Simulation summary

PBEsol with the coupling to phonons predicts that cubic In$_{2}$RhLi (Fm$\bar{3}$m) has a Sommerfeld constant γ of 4.66 mJ/(mol K²).

r²SCAN predicts that rhombohedral PdLi$_{2}$F (R$\bar{3}$m) has a bulk resistivity at room temperature of 4.8 uOhm cm.

r²SCAN gives Sn4Po3Te (Pm-3m) an enthalpy of formation of -0.16 eV atom⁻¹.

r²SCAN predicts that trigonal ThPb$_{2}$O$_{4}$ (P$\bar{3}$m1) has an electron effective mass m* of 0.53 m_e.

r2SCAN+rVV10 predicts that triclinic Ca$_{3}$RuC$_{4}$N$_{4}$ (P$\bar{1}$) has a magnetization M of 0.00 μB per atom.

r²SCAN gives rhombohedral BiNaS$_{2}$ (R$\bar{3}$m) a mass density of 5.13 g/cm³ and an E$_{compound}$ − E$_{competing}$ phases of -105 meV atom⁻¹.

r2SCAN+rVV10 predicts that tetragonal LiGeBS$_{4}$ (I$\bar{4}$) has a mean refractive index change per unit pressure of 16.14 10⁻³ per GPa, a largest stress-optical coefficient of 39.4 per TPa, a largest longitudinal-mode acousto-optic figure of merit of 14.67 10⁻¹⁵ s³/kg and a highest value of the Brillouin figure n⁷p²/(ρv) of 793 10⁻⁹ m² s/kg.

r²SCAN predicts that monoclinic BaSiN$_{2}$ (C2/c) has a magnetization M of 0.00 μB per atom.

r2SCAN+rVV10 gives orthorhombic Ta$_{2}$NiSe$_{5}$ (Cmcm) a magnetization M of 0.00 μB per atom.

Boltzmann equation in PET-MAD, on a structure that the potential relaxed and DFT didn't predicts that CsScS3 (P21/c) (temperature: 300) has a relative weight of the Wigner coherence term in κ$_{lat}$ at 300 K (BTE with an ML interatomic potential) of 12 %, a relative contribution of four-phonon processes to the scattering of heat-carrying modes at 300 K, from the Boltzmann transport equation with a machine-learned potential of 13 % and a cutoff MFP giving half of the total lattice thermal conductivity at 300 K by the BTE with a machine-learned force field of 7.0 nm.

r2SCAN+rVV10 gives orthorhombic AlHgS$_{2}$ (Amm2) (remark: without LO-TO splitting) a highest-frequency Γ mode without LO–TO splitting of 468 cm^-1.

r²SCAN gives orthorhombic CdNaF$_{3}$ (Pnma) an enthalpy of formation of -2.65 eV atom⁻¹.